Simulation summary

r²SCAN gives Y4TaN5 in I4 a compression modulus of 168 GPa.